Crystal  Space group  Theory  Result
Ag1 F5 Zn1  P-1  r2SCAN  mass density 4.65 g/cm³; E_coh per atom 3.02 eV/atom
Br12 Cs4 Ge3  R-3m  GLLB-SC  calculated energy gap at the GLLB-SC level 0.89 eV
Al1 Be4 Ti1  F-43m  r2SCAN  incompressibility 122 GPa
As1 Mg2 P1 Rb2  P-6m2  HSE06  calculated band-gap energy 1.41 eV
Br3 N1 W1  P2_1/m  r²SCAN+rVV10  modulus of rigidity (G) 9 GPa; tensile modulus 22 GPa
LiCoF4  P21/c  PBE  ΔEf -2.18 eV/atom
Ac2 Hf1 O6 Zn1  I4/m  HSE06  calculated band-gap energy 4.90 eV
Ba2 F1 O3 Tl1  P4/nmm  r2SCAN  mass density 7.04 g/cm³; energy above the convex hull of competing phases 17 meV per atom; E_coh per atom 4.63 eV/atom